According to vdW-DF-cx, neutral mercury on the zinc site (next to 2 Se and 2 Te) in Hg3Zn2Se2Te3 [#8] (30-atom supercell, elemental reference states) (remark: doubtful: it includes the strain energy of another functional's geometry) has a formation energy E_f of 0.50 eV. According to MACE-MPA-0 (machine-learned potential), Sc4BBr3Cl2 [C2/m] (remark: without LO-TO splitting) has a top zone-centre optical mode of 514 cm^-1. According to PBEsol+DMFT, Cr substituting for Ga in L12 Fe3Ga [Pm-3m] (1 in 8) has a largest local d moment surviving at long times in the paramagnet of 1.786 μ_B and a largest instantaneous d-electron local moment of 2.371 μ_B. According to r²SCAN, PtNiAl3 [#156] has an atomic volume of 14.8 Å^3/atom. According to r²SCAN+D3(BJ), the neutral oxygen interstitial in Zr3SSe5 [#156] (36-site supercell) has a largest displacement magnitude among host-lattice atoms of 0.962 Å. According to r²SCAN, Ti16Cu2Ag9 [#12] (close dopant pair) has a minimum distance between the two copper atoms of 2.607 Å. At the PBEsol level, neutral lanthanum on the zinc site in LaZnGa3 [#2] (30-site supercell) shows a D(E) averaged from about 0.4 eV below to about 0.4 eV above E_F of 0.350 states/eV per atom. According to PBEsol, a neutral La interstitial in LaCoPoO6 [P312] (27-atom cell) has a net spin magnetization integrated over the cell of 1 μ_B and a max. atomic spin moment m_s of 0.170 μ_B. According to SOGGA, a (11-20)-oriented InGa3PAs3 surface [#160] (8.1 Å thick film) has an electron affinity of 3.93 eV. At the r²SCAN level, Ga substituting for Al (next to 6 Al, 3 Cu and 3 W) in WMoCu2Al8 [P312] (1 in 24) shows a unit-cell parameter a of 4.888 Å, a cell length c of 8.509 Å, an average distance from the impurity site to the 12 nearest atoms of 2.763 Å and a change in average atomic volume of 0.026 %. At the HSE06 level, substitutional bromine on the sulfur site (site 4 of 4) in RbIn5S8 [#12] (site fraction 1/16) shows a theoretical largest gap near E_F of 2.136 eV and a theoretical HOMO-LUMO energy gap ΔE_HL of 0.000 eV. At the PET-OMAD-S+D3(BJ) (machine-learned potential) level, GaAl3As2SbP [#6] shows a formation energy per atom of -0.27 eV per atom.